First-principles data

We ran r2SCAN molecular dynamics on one impact of a neutral 50 eV Ar atom on hydroxylated monoclinic HfO2(001), with 7.6 bridging OH per nm², after adding 7.6 HF per nm² (incident along the normal, aimed at a point 0.1 Å from the highest Hf atom, on a line that passes 0.70 Å from F at the top and 1.99 Å from H at the top, slab at 0 K) (remark: not checked against measurements; one trajectory, not a mean) and found that its exit angle of the reflected Ar (from the normal) is 24 degrees, its scattering angle of the reflected Ar (from its incident direction) is 156 degrees, its exit angle of the HF ejected from the front (from the normal) is 23 degrees and its exit angle of the H2O ejected from the front (from the normal) is 43 degrees.

We ran r2SCAN molecular dynamics on one impact of a neutral 50 eV Ar atom on bare Cu(111) (incident at 75° from the normal, on a line that passes 1.68 Å from Cu at the top and 0.98 Å from Cu at the top, slab at 0 K) (remark: one trajectory, not a mean) and found that its exit angle of the reflected Ar (from the normal) is 74 degrees and its scattering angle of the reflected Ar (from its incident direction) is 31 degrees.